DFT results

- CrO8Rb3 [I-42m]: SevenNet-0+D3(BJ) (machine-learned potential) isotropic shear modulus μ (Hill approximation) 9.89 GPa, polycrystalline Young's modulus (Hill) 26.62 GPa, C11 49.25 GPa, C12 32.31 GPa, C13 14.44 GPa, C33 42.81 GPa